Calculated properties

Within HSE06, UNpN2 in R-3m is found to have a computed band gap of 0.00 eV.

Within r2SCAN shifted to the HSE06 gap, SrSmAlO4 in I4mm is found to have a refractive index at long wavelengths of 1.92, an electronic permittivity of 3.70, a refractive index at 589 nm of 1.95, a birefringence at long wavelengths of 0.032, a birefringence at 589 nm of 0.033 and a Abbe number of 48.

Within r2SCAN, LiCdPdF6 in P4_2nm is found to have a distance to the next valence band of its spin of 0.00 eV and a distance to the valence top of the other spin of 1.01 eV.

Within r2SCAN, ordered Au3Ga0.5Al0.5 in I4/mmm is found to have an absorption of a small sphere in water (400 to 700 nm) of 22 μm²/μm³ and an absorption of a small sphere in water (700 to 1350 nm) of 2.7 μm²/μm³.